β-Si3N4 (0001) surface with NH2 and NH densities of 6.0 and 6.0 nm⁻², respectively, reaction Co(CO)3(NO) → Co(CO)2(NO)* + CO (neutral ligand's displacement), in-plane supercell area 1.50 nm² by r2SCAN+rVV10 => TS distance between the Co and N atoms that become bonded 2.17 angstrom, transition-state interatomic distance of the Co–C bond broken in the reaction 2.37 angstrom, lower-bound estimate of the transition structure's imaginary frequency 178 cm^-1